First-principles data

optB88-vdW//r2SCAN+rVV10 run on clean Ru(0001), H2 adsorbed on a full inhibitor layer of trimethoxy(propyl)silane (bound by Si(nPr)(OMe)3 → SiC6H15O3* + ½ H2; 1.9 per nm²), simulation cell cross-section 1.57 nm² (remark: r2SCAN+rVV10 missed its lab check on layers' densities and losses; the adsorbed molecule has a nearly broken bond; the reference surface relaxed to a lower form) finished: ΔE_ads for the molecularly adsorbed state (negative = stable) = -0.16 eV
rev-vdW-DF2//r2SCAN+rVV10 run on clean Cu(111), RuO4 adsorbed on a full inhibitor layer of pyrrole (bound by pyrrole → C4H4N* + ½ H2; 4.0 per nm²), less one molecule per cell,, simulation cell cross-section 1.48 nm² (remark: not checked against measurements) finished: ΔE_ads for the molecularly adsorbed state (negative = stable) = -2.56 eV
r2SCAN+rVV10 run on a-Si3N4 with 4.3 NH2/nm² and 4.3 NH/nm², WF6 adsorbed on a full inhibitor layer of acetic acid (bound by AcOH + NH2* → C2H3O2* + NH3; 4.3 per nm²), less one molecule per cell,, simulation cell cross-section 1.16 nm² (remark: not checked against measurements; one patch of a glass that a learned potential made; the slab has a lower form) finished: ΔE_ads for the molecularly adsorbed state (negative = stable) = -0.84 eV
rev-vdW-DF2//r2SCAN+rVV10 run on Si(100)-(2×1), with one NH2 and one H on each dimer, and every NH2 on the same side of the row, butanethiol adsorbed, 1.18 nm² cell (remark: not checked against measurements) finished: ΔE_ads for the molecularly adsorbed state (negative = stable) = -0.53 eV
rev-vdW-DF2//r2SCAN+rVV10 run on bare TiN(100), bis(ethylcyclopentadienyl)ruthenium adsorbed on a full inhibitor layer of 3-hexyne (bound by hexyne → C6H9* + ½ H2; 2.8 per nm²), less one molecule per cell,, 1.78 nm² cell (remark: not checked against measurements; its electronic state is in doubt) finished: ΔE_ads for the molecularly adsorbed state (negative = stable) = -0.90 eV
HSE06-D3(BJ)//r2SCAN+rVV10 run on aminated monoclinic HfO2(001) with 3.8 × 10¹⁴ cm⁻² bridging NH2 and 3.8 × 10¹⁴ cm⁻² bridging OH, aniline adsorbed, simulation cell cross-section 1.06 nm² (remark: not checked against measurements; the slab has a lower form) finished: ΔE_ads for the molecularly adsorbed state (negative = stable) = -1.09 eV
HSE06-D3(BJ)//r2SCAN+rVV10 run on amorphous TiO2 with 4.1×10¹⁴ OH/cm², MoOCl4 adsorbed, simulation cell cross-section 1.46 nm² (remark: not checked against measurements; one patch of a glass that a learned potential made) finished: ΔE_ads for the molecularly adsorbed state (negative = stable) = -1.35 eV
rev-vdW-DF2//r2SCAN+rVV10 run on hydroxylated monoclinic ZrO2(-111), with 4.5 bridging OH per nm², bis(ethylcyclopentadienyl)ruthenium adsorbed on a full inhibitor layer of butylphosphonic acid (bound by BuPO3H2 + OH* → PC4H10O3* + H2O; 4.5 per nm²), less one molecule per cell,, 1.33 nm² cell (remark: not checked against measurements; the reference layer relaxed to a lower form) finished: ΔE_ads for the molecularly adsorbed state (negative = stable) = -0.90 eV
optB88-vdW//r2SCAN+rVV10 run on bare Mo(110), pyridine adsorbed, 1.12 nm² cell (remark: not checked against measurements) finished: ΔE_ads for the molecularly adsorbed state (negative = stable) = -2.65 eV
r2SCAN+rVV10 run on amorphous SiO2 with 4.1 OH per nm², tricarbonyl(trimethylenemethane)ruthenium adsorbed on a full inhibitor layer of 2,2,6,6-tetramethyl-3,5-heptanedione (enol) (bound by Hthd + OH* → C11H19O2* + H2O; 1.4 per nm²), less one molecule per cell,, 1.45 nm² cell (remark: not checked against measurements; one patch of a glass that a learned potential made; the slab has a lower form) finished: ΔE_ads for the molecularly adsorbed state (negative = stable) = -0.82 eV
r2SCAN+rVV10 run on amorphous Al2O3 with 7.2×10¹⁴ OH/cm², MoOF4 adsorbed, simulation cell cross-section 1.11 nm² (remark: not checked against measurements; one patch of a glass that a learned potential made; the reference surface relaxed to a lower form; the slab has a lower form) finished: ΔE_ads for the molecularly adsorbed state (negative = stable) = -2.09 eV
r2SCAN+rVV10 run on clean W(110), bis(tert-butylimido)bis(dimethylamido)molybdenum adsorbed on a full inhibitor layer of (dimethylamino)trimethylsilane (bound by SiMe3(NMe2) → SiC5H14N* + ½ H2; 2.0 per nm²), simulation cell cross-section 1.48 nm² (remark: not checked against measurements) finished: ΔE_ads for the molecularly adsorbed state (negative = stable) = -0.70 eV
r2SCAN+rVV10 run on AlN(0001) with a mixed 3:1 NH2:NH3 termination, one group on every top Al atom, dichlorobis(cyclopentadienyl)hafnium adsorbed, simulation cell cross-section 1.00 nm² (remark: not checked against measurements; the polar slab has an unscreened field) finished: ΔE_ads for the molecularly adsorbed state (negative = stable) = -0.75 eV
r2SCAN+rVV10 run on disordered RuO2 layer on Ru(0001), with 3.8 OH per nm² (a model of ruthenium's native oxide), tetrakis(dimethylamido)hafnium adsorbed on a full inhibitor layer of acetic acid (bound by AcOH + OH* → C2H3O2* + H2O; 3.8 per nm²), less one molecule per cell,, 1.57 nm² cell (remark: not checked against measurements; a better pose may have been missed; one patch of a glass that a learned potential made; the reference layer relaxed to a lower form) finished: ΔE_ads for the molecularly adsorbed state (negative = stable) = -1.11 eV